Simulation summary

F6 Mn1 Zn1 (R-3), bands: r2scan by constrained RPA (on r²SCAN's bands without spin) => Hubbard parameter U of the frontier d bands in the constrained random-phase approximation 5.1 eV, cRPA Hund's coupling J for the frontier d bands 0.47 eV, frontier d-band interaction-to-bandwidth ratio U/W (cRPA) 15.42, energy needed to transfer an electron from one ion to another, normalized by its orbitals' broadening from hopping 22.49
VCl4 (vanadium tetrachloride) (P2/m), bands: r2scan by constrained RPA (on r²SCAN's bands without spin) => Hubbard parameter U of the frontier d bands in the constrained random-phase approximation 3.2 eV, cRPA Hund's coupling J for the frontier d bands 0.38 eV, frontier d-band interaction-to-bandwidth ratio U/W (cRPA) 2.40, energy needed to transfer an electron from one ion to another, normalized by its orbitals' broadening from hopping 4.00
Ca1 Cu1 F7 Hg1 (R-3) by constrained RPA (on PBEsol's bands without spin) => Hubbard parameter U of the frontier d bands in the constrained random-phase approximation 3.1 eV, cRPA Hund's coupling J for the frontier d bands 0.38 eV, frontier d-band interaction-to-bandwidth ratio U/W (cRPA) 8.53, energy needed to transfer an electron from one ion to another, normalized by its orbitals' broadening from hopping 7.84
Cl4 Rb1 Ti1 (Cmcm) by constrained RPA (on PBEsol's bands without spin) => Hubbard parameter U of the frontier d bands in the constrained random-phase approximation 3.2 eV, cRPA Hund's coupling J for the frontier d bands 0.36 eV, frontier d-band interaction-to-bandwidth ratio U/W (cRPA) 2.80, energy needed to transfer an electron from one ion to another, normalized by its orbitals' broadening from hopping 3.12
O6 Ru1 Sc1 Sr2 (C2/m) by constrained RPA (on PBEsol's bands without spin) => Hubbard parameter U of the frontier d bands in the constrained random-phase approximation 2.4 eV, cRPA Hund's coupling J for the frontier d bands 0.23 eV, frontier d-band interaction-to-bandwidth ratio U/W (cRPA) 1.80, energy needed to transfer an electron from one ion to another, normalized by its orbitals' broadening from hopping 2.45
Mg6MnO8 (Fm-3m) by constrained RPA (on PBEsol's bands without spin) => Hubbard parameter U of the frontier d bands in the constrained random-phase approximation 4.0 eV, cRPA Hund's coupling J for the frontier d bands 0.43 eV, frontier d-band interaction-to-bandwidth ratio U/W (cRPA) 10.08, energy needed to transfer an electron from one ion to another, normalized by its orbitals' broadening from hopping 13.57
beta-potassium tetrafluoroargentate(II), bands: r2scan by constrained RPA (on r²SCAN's bands without spin) => Hubbard parameter U of the frontier d bands in the constrained random-phase approximation 2.9 eV, frontier d-band interaction-to-bandwidth ratio U/W (cRPA) 5.52, energy needed to transfer an electron from one ion to another, normalized by its orbitals' broadening from hopping 5.63
VO(OH)2 (vanadyl hydroxide) (C2/c), bands: r2scan by constrained RPA (on r²SCAN's bands without spin) => Hubbard parameter U of the frontier d bands in the constrained random-phase approximation 4.8 eV, cRPA Hund's coupling J for the frontier d bands 0.44 eV, frontier d-band interaction-to-bandwidth ratio U/W (cRPA) 2.18, energy needed to transfer an electron from one ion to another, normalized by its orbitals' broadening from hopping 3.97